DFT results

LAK on r²SCAN geometries gives an O atom (bonded to 2 Ga and 1 Zn at 1.82 to 2.07 Å) in underdense amorphous InGaZnO4 of density 5.24 g/cm³ (sample 4, generated by quenching, no defect introduced) (remark: such values missed their lab check; a learned potential made the glass) a quadrupole coupling C_Q of ¹⁷O of 3.23 MHz.